Calculated properties

## H interstitial near the o-HfO2(100)/a-SiO2 interface, 6.4 Å inside a-SiO2 from interface 1, coordinated by 1 O (q = +1) or 1 Si (q = -1)
DFT-HSE06 results
remark: one site in one model; a metastable level; the H stays a proton, with its electrons on the stack's own atoms; its depth differs with its charge; this method missed its lab check; includes rebonding
vertical level above valence band of orthorhombic HfO2 (charge -1 to 0): 0.80 eV
relaxation energy after the vertical transition (charge -1 to 0): 2.93 eV
mass-weighted displacement ΔQ between the charge states (0/-1): 11.6 amu^½ Å

## vacant O site near the interface of orthorhombic-phase HfO2(100) on amorphous Al2O3, interface 1 + 0.8 Å into o-HfO2, 1 aluminum + 2 hafnium neighbours
DFT-HSE06 results
remark: one site in one model; this method missed its lab check; includes rebonding
vertical level above valence band of orthorhombic HfO2 (charge +2 to +1): 5.78 eV
relaxation energy after the vertical transition (charge +2 to +1): 1.26 eV
vertical level above valence band of orthorhombic HfO2 (charge +1 to +2): 2.94 eV
relaxation energy after the vertical transition (charge +1 to +2): 1.58 eV
mass-weighted displacement ΔQ between the charge states (+2/+1): 4.6 amu^½ Å